Computed values

Within PBEsol on r2SCAN+rVV10 geometries, a freestanding HfO2 membrane with (001) faces and 6 cation layers, derived from the polar oIII polymorph (Pca2_1) (c-axis polarization, 1×2 cell (52 Å²) containing 1 O vacancy and 2 In in place of Hf, the dopants in the outermost cation plane on the P− side, with 2 OH⁻ adsorbed on P+ and 2 H⁺ on P−) (remark: the same calculation in r2SCAN+rVV10 missed its lab check) is found to have a segregation energy from the film's middle (negative if favorable) of -0.372 eV per In.